According to r2SCAN-D4//ωB97X-D3(BJ), the gas-phase protonolysis CpNi(NO) + CH3OH → Ni(CH3O)(NO) + CpH (remark: the same calculation in ωB97M-V missed its lab check on transition metals' reaction enthalpies; spin-contaminated) has a molar reaction enthalpy Δ_rH at T = 298 K of 129.0 kJ mol⁻¹.
At the DD-PBE0 on HSE06 geometries level, S on C's site next to Si on C's site in C (space group Fd-3m) (charge -1, spin 1/2, about Cs symmetry, nucleus: C with 4 C at 1.53 to 1.55 Å, 2.36 Å from the atom with the most spin, mean of 2 alike) shows a ¹³C Fermi contact term a of 25.6 MHz, an axial component b of the carbon-13 hyperfine tensor (A∥ = a + 2b) of 1.16 MHz and a spin density integrated over the atom's Voronoi cell of 0.018 electrons.
According to HSE, Al on Hf's site next to Al on Hf's site in monoclinic HfO2 (space group P21/c) (net spin 1 μB at charge +1 and 0 μB at charge 0) (remark: the same atoms are lower as another defect; such energies were too low in their lab check) has an E_em^vert (e⁻ capture, initial q = +1) of 3.32 eV.
According to GGA-PBEsol, the band of the symmetric C-H stretch of CH3 bonded to Si (3 modes per cell) at the reacting site before the step O-SiMe3* + Al2Me6 → O-Al2Me5* + SiMe4 (earlier: SiMe3(NMe2) binds at O-H and loses NMe2 as HNMe2) on (101) surface of α-cristobalite SiO2 with 4.9 Q³ silanols/nm² (1.6 nm² surface cell) has an average length of the stretching bonds of 1.104 Å.
According to rev-vdW-DF2, the elementary step SiH3N(CH3)2* → SiH2N(CH3)2* + H* on NiSi2(111) (Si termination) with CO pre-adsorbed at 7.8 per nm² (supercell area of 1.15 nm²) (remark: this method missed its lab check on clean surfaces' barriers; the layer has a lower arrangement that the search missed; the layer is metastable; it binds differently on the clean surface) has an E_TS(covered) − E_TS(clean), both relative to the gas phase of 0.80 eV.
According to HISS, a carbon dangling bond (three silicon neighbors) with added hydrogen near the interface between SiO2 and the polar faces of 4H-SiC (model 2) (at a depth of 0.9 Å in 4H-SiC, measured from interface 2 between its C face (000-1) and SiO2) (remark: one site in one model; a lower structure may be missing; the same calculation in HSE06 missed its lab check) has a reaction energy of defect passivation against molecular H2, with the Fermi level half the band gap above the 4H-SiC valence band edge (positive if endothermic, negative if exothermic) of -2.28 eV.
At the ωB97M-V//ωB97X-D3(BJ) level, gas-phase ligand exchange between WH(O)2Cl and AlH3 to form WH2(O)2 and AlH2Cl (remark: not checked against measurements) shows a molar reaction enthalpy Δ_rH at T = 298 K of -14.1 kJ mol⁻¹, a Δ_rG(100 °C, 1 bar) of -16.6 kJ mol⁻¹, a Δ_rG(200 °C, 1 bar) of -17.2 kJ mol⁻¹, a Δ_rG(300 °C, 1 bar) of -17.7 kJ mol⁻¹ and a Δ_rG(400 °C, 1 bar) of -18.3 kJ mol⁻¹.
According to r²SCAN, a Zn atom (bonded to 4 O; 3.76 Å from the defect) at an O vacancy with one H 2.6 Å away (charge -1; as H on metal; the missing O was bonded to 1 Ga and 2 Zn; the metals nearest to the vacant site are Zn at 1.4 Å, Zn at 1.5 Å, Zn at 1.8 Å, Ga at 2.5 Å and Zn at 2.9 Å) in amorphous oxide of Ga and Zn in the atomic ratio 1:5 (remark: not checked against measurements; a learned potential made the glass; it may ionize in a larger cell; metals trap two of the electrons, and in HSE06 such forms are almost never as stable as charge +1; without the cell's charged background, about 0.2 eV higher per unit of positive charge; with the core hole its sign may differ) has an initial-state Zn 1s core-level shift (CLS) from the mean Zn binding energy in the defect-free film of 0.05 eV and an initial-state chemical shift of the Zn 1s XPS binding energy from the same atom's defect-free value of 0.27 eV.
According to rev-vdW-DF2 on r2SCAN+rVV10 geometries, single Cs atom on suspended single-layer GaSe with one V_Se in the top face (remark: the same calculation in r2SCAN+rVV10 missed its lab check; may not be converged) has an E_TS (through-sheet penetration, free atom = 0) of 2.22 eV and an energy of the penetration transition state referenced to the adatom on the pristine sheet of 3.67 eV.
At the r²SCAN level, interstitial Ti in amorphous Al2O3 (charge state q = +3, arithmetic mean over cells) (remark: not checked against measurements; a learned potential made the glass; a lower path may be missing) shows an energy barrier to migrate 10 Å from the most stable site of 4.20 eV.
At the rev-vdW-DF2 level, the overall deposition reaction PtF6(g) + 3 (CH3)3CNH2(g) → Pt(s) + 3 CH3C(CH2)NH2(g) + 3/2 C2H4(g) + 6 HF(g) (remark: this method missed its lab check, putting depositions too far uphill) shows a ΔE_el for the reaction of -3.12 eV, a Gibbs reaction energy at 200 °C, all gases at 1 bar each of -8.26 eV, a Gibbs reaction energy at 300 °C, all gases at 1 bar each of -9.24 eV and a Gibbs reaction energy at 400 °C, all gases at 1 bar each of -10.23 eV.
According to PBEsol ΔSCF on r2SCAN+rVV10 geometries, a surface Zn atom (bonded to 3 O, and to O of the adsorbate; 1.2 Å below the adsorbate-free surface's top heavy atom) beside the adsorbed product of the step O-H* + Ti(OiPr)4 → O-Ti(OiPr)3* + iPrOH on hydroxylated wz-ZnO(0001) (5.6 μ-OH nm⁻²) (adsorbed at an areal density of 0.92/nm²) (remark: its lab check passed, but had no case like this; the slab has an unscreened polarization field; the slab's own field lowers the top's lines by roughly 0.2 eV against the substrate's; its calibration, in a metal, may not carry over; the product may have lower forms) has a Zn 2p3/2 core ionization energy (relative to the vacuum level of the surface with no adsorbate, calibrated using one experimental peak) of 1024.25 eV.
According to r²SCAN, O_i–Al_Zn in indium gallium zinc oxide InGaZnO4 (space group P2/m) (ordered-cation model, N↑ − N↓ equivalent to 1 μB at q = 0 and 0 μB at q = -1) (remark: one charge is never the lowest (negative U); such values missed their lab check) has a lattice relaxation energy in charge state 0, starting from the relaxed structure of charge state -1 of 0.92 eV, a S (q = 0, from the q = -1 geometry) of 33, a 1D effective phonon energy ħΩ, charge 0, 0/-1 CCD of 23 meV, a lattice relaxation energy in charge state -1, starting from the relaxed structure of charge state 0 of 1.40 eV, a S (q = -1, from the q = 0 geometry) of 51 and a 1D effective phonon energy ħΩ, charge -1, 0/-1 CCD of 24 meV.
According to HSE06 on r2SCAN+rVV10 geometries, Zn_Al at the 180° domain wall parallel to (10-10) in hexagonal wurtzite AlN (IDB* zigzag inversion boundary, net charge -1 on the defect, defect density on the wall 1 per 185 Å², wall moving as a whole flat front) (remark: not checked against measurements; uncorrected for its images' field, which can attract the wall) has a migration barrier for the domain-wall step through the defect, easier direction of 5.585 eV, a barrier to the wall stepping through the defect in the less favorable direction of 5.808 eV, an overall activation energy for the domain wall to cross the defect, easier direction of 6.029 eV and an overall energy barrier for the domain wall to pass the defect, harder direction of 6.049 eV.
At the PBEsol on HSE06 geometries level, Li_Ga–B_Ga in hexagonal GaN (charge -1, spin 1/2, about C1 symmetry, nucleus: Ga with 4 N at 1.93 to 2.00 Å, 4.38 Å from the atom with the most spin) (remark: the isotropic part lacks core polarization) shows an A_iso(⁶⁹Ga) of 25.2 MHz and a ⁶⁹Ga anisotropic hyperfine parameter b (A∥ = a + 2b) of 8.06 MHz.
At the r2SCAN+rVV10 level, Mo(C6H6)2 adsorbed on the bare (110) facet of W (associative (non-dissociative) adsorption at 0.88 nm⁻²) (remark: partly dissociated, with a bond stretched by over 18%) shows a distortion energy of the surface on adsorption of 0.47 eV.
According to r²SCAN, a regular Si atom (as a self-trapping site) near the interface of HfO2/nitrided SiO2 on Si(001) (1.2 Å into the amorphous SiO2 from interface 2, the first interface of SiO2 with HfO2, at a site bonded to 4 O, Fermi level at the VBM of Si) (remark: one site in one model; not checked against measurements) has a formation energy from the neutral site as built, charge 0 of 0.00 eV.
At the r²SCAN level, Cl on C's site next to a vacancy of Si in 4H-SiC (space group P63mc) (in its lowest form at each charge) (remark: not checked against measurements) shows a lowest principal value of the defect elastic dipole, q = -1, Fermi energy at the valence-band maximum (expansion positive) of 4.3 eV, an elastic dipole P_mid (intermediate eigenvalue, positive for outward expansion of the crystal), charge -1, E_F = VBM of 13.2 eV and a P_1 in the -1 charge state for E_F = E_v (elastic dipole principal values ordered P_1 ≥ P_2 ≥ P_3, positive for dilatation of the crystal) of 16.3 eV.
According to rev-vdW-DF2, the band of the antisymmetric Mo-O stretch of O bonded to three Mo and Si (the higher in wavenumber of 2 such; one mode per cell) at the reacting site after the step SiMe3(NMe2) → SiMe3* + NMe2* on Mo(110) with a (2×1) half-layer of O in threefold hollows (1.1 nm² surface cell) (remark: the product may have lower forms) has an average length of the stretching bonds of 2.144 Å.
At the PBE0-D3(BJ)//ωB97X-D3(BJ) level, the reactant complex for gas-phase abstraction from Nb(CH3O)5 by atomic oxygen to give Nb(CH3O)4(HCHO) and OH (in the S = 1 spin state) (remark: not checked against measurements) shows an enthalpy relative to the separated reactants at 298 K of -71.1 kJ mol⁻¹.
According to optB88-vdW//rev-vdW-DF2, the reaction HfCpCl2* → HfCl2* + (Cp)* on Hf/N-terminated HfN(100) (remark: the same calculation in rev-vdW-DF2 missed its lab check; a much lower path may exist; DFT didn't follow the whole path) has a forward barrier E_a,fwd, referenced to the adsorbed reactant of 1.24 eV.
At the LAK on r2SCAN geometries level, an In atom (bonded to 6 O; 2.66 Å from the defect) at interstitial H (charge -1; as a hydroxyl; nearest metals In at 2.6 Å, In at 2.7 Å, In at 2.7 Å, In at 3.0 Å and In at 3.1 Å) in amorphous In-Ga-Zn-O (In:Ga:Zn = 4:1:1) (remark: such values missed their lab check, which had only other elements; a learned potential made the glass; it may ionize in a larger cell; metals trap two of the electrons, and in HSE06 such forms are almost never as stable as charge +1) shows a C_Q (e²qQ/h) of ¹¹⁵In of -134 MHz.
At the G0W0@ωB97X-D3(BJ)//ωB97X-D3(BJ) level, gaseous ZnHCl (name: chlorohydridozinc) (remark: not checked against measurements) shows an IE of occupied level 2, numbered from the top with degenerate levels merged of 12.0 eV, an IE of occupied level 3, numbered from the top with degenerate levels merged of 13.4 eV, an IE of occupied level 4, numbered from the top with degenerate levels merged of 18.3 eV, an IE of occupied level 5, numbered from the top with degenerate levels merged of 18.3 eV and an IE of occupied level 6, numbered from the top with degenerate levels merged of 24.4 eV.
At the r2SCAN+rVV10 level, the band of the antisymmetric deformation of CH3 bonded to C (the lower in wavenumber of 2 such; one mode per cell) at the reacting site after the step AlMe2(OiPr) → AlMe(OiPr)* + Me* on bare Ru(0001) (1.0 nm² cell) (remark: such values missed their lab check in r2SCAN+rVV10; the product may have lower forms) shows a harmonic frequency of 1419 cm⁻¹.